DFT results

AlIn3N4 (space group P-43m) by GW (G0W0@PBEsol) → computed smallest direct gap 1.157 eV
zinc-blende LiI (space group F4̄3m, no. 216) by GW (G0W0@PBE) → computed smallest direct gap 6.382 eV [measured: LiI (rock salt, Fm-3m): band gap = 6.1 eV (mostly low-temperature values)]
zinc-blende InP, (111) plane strained biaxially by +2%, remaining dimensions unchanged by HSE06@PBE → computed smallest direct gap 0.993 eV [measured: unstrained InP (cubic (-43m), F-43m): band gap = 1.35 eV]
vacancy-ordered double perovskite Cs2SnCl6 (space group Fm-3m) by DFT (PBEsol) → computed smallest direct gap 2.608 eV [measured: band gap = 3.9 eV (vacancy-ordered double perovskite)]